Relaxed structures from a DFT study of Ta(CO)2 adsorbed on N-terminated ε-TaN(10-11)

They can include metastable forms and reference structures, such as a clean host or a free molecule. Learned potentials proposed many of the starting structures, and made any amorphous part.

A slab (C2N48O2Ta49), relaxed in rev-vdW-DF2 with the first 56 atoms held:
101
Lattice="10.7408 0 0 0 10.4199 0 0 0 22.5" pbc="T T F"
N 3.712 1.023 6
N 9.083 3.628 6
N 3.712 6.233 6
N 9.083 8.838 6
Ta 5.541 0 6.553
Ta 0.17 2.605 6.553
Ta 5.541 5.21 6.553
Ta 0.17 7.815 6.553
Ta 2.224 0 6.961
N 7.594 0.559 6.961
Ta 7.594 2.605 6.961
N 2.224 3.164 6.961
Ta 2.224 5.21 6.961
N 7.594 5.769 6.961
Ta 7.594 7.815 6.961
N 2.224 8.374 6.961
Ta 9.648 0 7.369
Ta 4.277 2.605 7.369
Ta 9.648 5.21 7.369
Ta 4.277 7.815 7.369
N 0.735 1.023 7.922
N 6.106 3.628 7.922
N 0.735 6.233 7.922
N 6.106 8.838 7.922
N 5.292 1.023 8.447
N 10.662 3.628 8.447
N 5.292 6.233 8.447
N 10.662 8.838 8.447
Ta 7.12 0 9
Ta 1.75 2.605 9
Ta 7.12 5.21 9
Ta 1.75 7.815 9
Ta 3.803 0 9.408
N 9.174 0.559 9.408
Ta 9.174 2.605 9.408
N 3.803 3.164 9.408
Ta 3.803 5.21 9.408
N 9.174 5.769 9.408
Ta 9.174 7.815 9.408
N 3.803 8.374 9.408
Ta 0.486 0 9.816
Ta 5.857 2.605 9.816
Ta 0.486 5.21 9.816
Ta 5.857 7.815 9.816
N 2.315 1.023 10.369
N 7.685 3.628 10.369
N 2.315 6.233 10.369
N 7.685 8.838 10.369
N 6.872 1.023 10.894
N 1.501 3.628 10.894
N 6.872 6.233 10.894
N 1.501 8.838 10.894
Ta 8.7 0 11.447
Ta 3.33 2.605 11.447
Ta 8.7 5.21 11.447
Ta 3.33 7.815 11.447
Ta 0.027 2.585 11.85
N 5.391 3.162 11.847
N 5.377 8.375 11.846
N 0.024 0.546 11.863
Ta 5.395 5.199 11.853
N 0.004 5.751 11.863
Ta 0.025 7.797 11.859
Ta 5.385 10.417 11.872
Ta 2.086 0.018 12.28
Ta 7.446 2.598 12.263
Ta 2.045 5.201 12.271
Ta 7.439 7.797 12.258
N 3.89 1.051 12.788
N 9.286 3.613 12.801
N 3.884 6.223 12.793
N 9.263 8.841 12.781
N 8.412 0.978 13.333
N 3.053 3.622 13.338
N 8.447 6.195 13.347
N 3.039 8.824 13.376
Ta 4.986 2.623 13.912
Ta 4.882 7.824 13.887
Ta 10.366 10.404 13.934
Ta 10.314 5.156 13.959
Ta 6.87 0.002 14.329
N 1.637 0.609 14.309
Ta 1.501 2.596 14.269
N 7.026 3.158 14.315
Ta 6.933 5.156 14.3
Ta 1.504 7.775 14.255
N 6.949 8.361 14.265
N 1.603 5.747 14.361
Ta 9.092 2.569 14.6
Ta 3.69 5.249 14.592
Ta 9.078 7.83 14.646
Ta 3.769 0.014 14.692
N 5.412 1.063 15.13
N 0.052 8.761 15.141
N 10.729 3.508 15.175
N 5.406 6.158 15.238
O 9.521 6.123 15.883
C 4.8 8.856 16.044
C 8.221 6.412 16.09
Ta 6.507 7.567 16.118
O 3.766 9.529 16.528

A slab (C2N48O2Ta49), relaxed in rev-vdW-DF2 with the first 56 atoms held:
101
Lattice="10.7408 0 0 0 10.4199 0 0 0 22.5" pbc="T T F"
N 3.712 1.023 6
N 9.083 3.628 6
N 3.712 6.233 6
N 9.083 8.838 6
Ta 5.541 0 6.553
Ta 0.17 2.605 6.553
Ta 5.541 5.21 6.553
Ta 0.17 7.815 6.553
Ta 2.224 0 6.961
N 7.594 0.559 6.961
Ta 7.594 2.605 6.961
N 2.224 3.164 6.961
Ta 2.224 5.21 6.961
N 7.594 5.769 6.961
Ta 7.594 7.815 6.961
N 2.224 8.374 6.961
Ta 9.648 0 7.369
Ta 4.277 2.605 7.369
Ta 9.648 5.21 7.369
Ta 4.277 7.815 7.369
N 0.735 1.023 7.922
N 6.106 3.628 7.922
N 0.735 6.233 7.922
N 6.106 8.838 7.922
N 5.292 1.023 8.447
N 10.662 3.628 8.447
N 5.292 6.233 8.447
N 10.662 8.838 8.447
Ta 7.12 0 9
Ta 1.75 2.605 9
Ta 7.12 5.21 9
Ta 1.75 7.815 9
Ta 3.803 0 9.408
N 9.174 0.559 9.408
Ta 9.174 2.605 9.408
N 3.803 3.164 9.408
Ta 3.803 5.21 9.408
N 9.174 5.769 9.408
Ta 9.174 7.815 9.408
N 3.803 8.374 9.408
Ta 0.486 0 9.816
Ta 5.857 2.605 9.816
Ta 0.486 5.21 9.816
Ta 5.857 7.815 9.816
N 2.315 1.023 10.369
N 7.685 3.628 10.369
N 2.315 6.233 10.369
N 7.685 8.838 10.369
N 6.872 1.023 10.894
N 1.501 3.628 10.894
N 6.872 6.233 10.894
N 1.501 8.838 10.894
Ta 8.7 0 11.447
Ta 3.33 2.605 11.447
Ta 8.7 5.21 11.447
Ta 3.33 7.815 11.447
N 5.381 3.168 11.838
N 0.005 0.552 11.867
Ta 0.012 2.598 11.852
Ta 5.39 5.213 11.869
N 0.022 5.758 11.859
Ta 0.026 7.8 11.852
N 5.385 8.361 11.864
Ta 5.405 10.398 11.86
Ta 7.431 2.594 12.261
Ta 2.078 5.229 12.274
Ta 7.443 7.806 12.263
Ta 2.048 10.411 12.282
N 3.889 1.005 12.801
N 9.255 3.634 12.777
N 3.9 6.241 12.802
N 9.288 8.831 12.802
N 3.029 3.627 13.336
N 8.434 6.212 13.31
N 8.447 0.991 13.355
N 3.059 8.834 13.37
Ta 4.903 2.594 13.84
Ta 10.355 5.192 13.93
Ta 4.966 7.817 13.942
Ta 10.313 10.389 13.96
Ta 1.5 2.606 14.316
N 6.932 3.201 14.293
Ta 6.898 5.257 14.295
N 1.65 5.795 14.335
Ta 1.496 7.8 14.274
N 7.014 8.336 14.326
Ta 6.956 10.339 14.286
N 1.589 0.57 14.363
Ta 3.683 0.07 14.62
Ta 9.051 2.637 14.65
Ta 9.097 7.789 14.601
Ta 3.708 5.181 14.692
N 5.463 0.924 15.214
N 0.028 3.565 15.163
N 5.383 6.185 15.157
N 10.739 8.735 15.174
O 3.356 2.257 15.51
C 4.357 3.366 15.82
O 9.49 0.94 15.917
Ta 6.482 2.334 16.118
C 8.212 1.263 16.151
